First-principles data

At the PBEsol level, the (111) face of vacancy-ordered double perovskite Cs2ZrI6 (6.7 Å slab) shows a CBM depth below vacuum of 3.76 eV.
At the GFN1-xTB (tight binding) level, NbW3Se8 (space group Pmm2) shows an electronic DOS in a window of about ±0.4 eV centered on the Fermi energy of 0.363 states/eV per atom.
According to r2SCAN, the (010) face of B33 ZrNi (space group Cmcm, no. 63) (9.9 Å slab) has a work function Φ of 3.69 eV.
At the r2SCAN+D3(BJ) level, W2Se3Te (space group C2/m, no. 12) shows a V/N of 21.9 Å3/atom.
At the revPBE level, zinc-blende SiGe (space group F-43m) shows a Hill-averaged shear modulus GH of 57.92 GPa, an isotropic Young's modulus in the Voigt–Reuss–Hill (VRH) scheme of 138.1 GPa, a c11 of 132.4 GPa, a c12 of 45.84 GPa, a c44 of 70.38 GPa and a Voigt-Reuss-Hill Poisson ratio ν_VRH of 0.192.
At the PET-OMat-S (machine-learned potential) level, SnSi6C7 (space group R3m, no. 160) shows a Hill-averaged shear modulus GH of 149.7 GPa, an isotropic Young's modulus in the Voigt–Reuss–Hill (VRH) scheme of 354.2 GPa, a c11 of 401.9 GPa, a c12 of 85.87 GPa, a c13 of 57.66 GPa and a c33 of 470.6 GPa.
According to r2SCAN, the (110) face of rock-salt BaSe (14.1 Å slab) (remark: doubtful: it includes the strain energy of another functional's geometry) has a surface energy per unit area of 0.67 J/m^2.
At the PBE level, neutral interstitial copper (Cu_i) in HfZrTi2O8 (space group P2, no. 3) (36-atom simulation cell) shows a maximum host-atom displacement Δr_max of 0.109 Å.